First-principles data

Compound, Symmetry, Theory, Remark, B/G, Longitudinal wave speed c_L [km/s], Transverse elastic wave velocity v_t [km/s], Debye sound velocity v_D [km/s], Debye temperature [K], Minimum lattice thermal conductivity [W/(m K)], experiment
Rh9V2Mg, P4/mmm, r2SCAN meta-GGA, "metallic, and in good metals electrons carry most of the heat", 1.86, 6.22, 3.48, 3.87, 482, 1.3, -
Zn5Fe2, P4/mbm, r2SCAN meta-GGA, "metallic, and in good metals electrons carry most of the heat", 1.93, 4.84, 2.68, 2.98, 370, 0.98, -
Cr4W5V, P4/mmm, r2SCAN meta-GGA, "metallic, and in good metals electrons carry most of the heat", 2.23, 5.74, 3.04, 3.40, 421, 1.1, -
InMgSc6, P4/mmm, r2SCAN meta-GGA, "metallic, and in good metals electrons carry most of the heat", 1.59, 5.48, 3.21, 3.56, 368, 0.80, -
AuZr4Ge, P4/mcc, r2SCAN meta-GGA, "metallic, and in good metals electrons carry most of the heat", 2.48, 4.71, 2.41, 2.70, 293, 0.70, -
PdSc3Ge3, C2/m, r2SCAN meta-GGA, "metallic, and in good metals electrons carry most of the heat", 1.83, 5.61, 3.15, 3.51, 395, 0.95, -
CoBa2F6, I4/mmm, r2SCAN+U, -, 2.20, 4.43, 2.36, 2.63, 317, 0.83, -
MgZrCoIr, F-43m, r2SCAN meta-GGA, "metallic, and in good metals electrons carry most of the heat", 2.22, 4.92, 2.61, 2.92, 346, 0.90, -
Pt4Co, I4/mmm, r2SCAN meta-GGA, "metallic, and in good metals electrons carry most of the heat", 3.07, 4.36, 2.08, 2.33, 285, 0.79, -
AuAg2Cu, I4/mmm, r2SCAN meta-GGA, "metallic, and in good metals electrons carry most of the heat", 3.90, 3.68, 1.61, 1.81, 215, 0.61, -
Ga2PdMg, Cmcm, r2SCAN meta-GGA, "metallic, and in good metals electrons carry most of the heat", 3.32, 4.45, 2.06, 2.32, 270, 0.72, -
FeSbO4, Cmmm, r2SCAN+U, -, 1.97, 7.53, 4.14, 4.62, 616, 1.8, -
Cs3Gd(PO4)2, P21, r2SCAN meta-GGA, -, 2.41, 3.69, 1.90, 2.13, 236, 0.58, -
GdP5, P21/m, r2SCAN meta-GGA, -, 1.56, 5.47, 3.22, 3.56, 386, 0.88, -
skutterudite Os4SrSb12, -, r2SCAN meta-GGA, "metallic, and in good metals electrons carry most of the heat", 2.04, 4.36, 2.37, 2.65, 272, 0.60, -
Nb2Hf3Ge3, P63/mcm, r2SCAN meta-GGA, "metallic, and in good metals electrons carry most of the heat", 2.19, 4.85, 2.58, 2.89, 327, 0.81, -
AlMg2AgTe4, I-42m, r2SCAN+rVV10, -, 2.99, 3.72, 1.79, 2.01, 189, 0.40, -
Cu2NiMg4, R-3m, r2SCAN meta-GGA, "metallic, and in good metals electrons carry most of the heat", 2.16, 5.13, 2.75, 3.07, 358, 0.91, -
AlAs, P42/mnm, r2SCAN meta-GGA, -, 2.31, 5.53, 2.90, 3.24, 335, 0.76, "AlAs (F-43m): longitudinal speed of sound = 5.7 km/s (approximate, derived from GaAs/AlAs superlattice line frequencies with elastic model, along growth axis, Raman folded acoustic phonons); AlAs (cubic, F-43m): Debye temperature = 417 K (300 K)"
SrMg2Cu, Cmcm, r2SCAN meta-GGA, "metallic, and in good metals electrons carry most of the heat", 1.76, 4.22, 2.40, 2.67, 271, 0.58, -
NiHoB4, I4/mmm, r2SCAN meta-GGA, "metallic, and in good metals electrons carry most of the heat", 1.35, 7.30, 4.46, 4.92, 683, 2.0, -
Ag4Sc2YSi4, Immm, r2SCAN meta-GGA, "metallic, and in good metals electrons carry most of the heat", 1.73, 5.64, 3.22, 3.58, 407, 0.98, -
Zn2CuF6, P21/c, r2SCAN meta-GGA, -, 2.89, 4.46, 2.17, 2.44, 316, 0.93, -
Hf2Ba3O7, I4/mmm, r2SCAN meta-GGA, -, 1.81, 5.51, 3.11, 3.46, 410, 1.0, -
Sn2SbSe, P4mm, r2SCAN+rVV10, "metallic, and in good metals electrons carry most of the heat", 2.74, 3.23, 1.60, 1.80, 176, 0.39, -
TiSrSi2O7, Cmcm, r2SCAN meta-GGA, -, 2.08, 6.84, 3.70, 4.13, 530, 1.5, -
SrCoSe2O8, R-3, r2SCAN+U, -, 1.83, 4.73, 2.66, 2.96, 376, 1.0, -
GaAuCuPd, Pmmm, r2SCAN meta-GGA, "metallic, and in good metals electrons carry most of the heat", 5.34, 3.98, 1.54, 1.74, 213, 0.66, -
InKP, C2/m, r2SCAN+rVV10, -, 3.08, 3.61, 1.72, 1.93, 188, 0.42, -
Pd2ErSi2, I4/mmm, r2SCAN meta-GGA, "metallic, and in good metals electrons carry most of the heat", 2.55, 5.05, 2.56, 2.87, 334, 0.87, -
SnPTe3, Pc, r2SCAN+rVV10, -, 1.79, 2.56, 1.45, 1.61, 152, 0.30, -
C4H10CuN12, P21/c, r2SCAN+rVV10, -, 2.16, 4.46, 2.39, 2.66, 389, 1.2, -